First-principles data

| crystal | case | theory | remark | passivation reaction energy (negative if exothermic) exchanging atoms with H2 molecules and F2 molecules (Fermi level at mid-gap of orthorhombic Hf0.5Zr0.5O2) [eV] | passivation reaction energy (negative if exothermic) from HF (Fermi level at mid-gap of orthorhombic Hf0.5Zr0.5O2) [eV] |
|---|---|---|---|---|---|
| O vacancy with added H and F near the interface of orthorhombic Hf0.5Zr0.5O2(100) on amorphous SiO2 | at a depth of 0.7 Å in orthorhombic Hf0.5Zr0.5O2, measured from interface 1 | r²SCAN | one site in one model; a lower state of another sort isn't counted; not checked against measurements | -5.25 | -2.43 |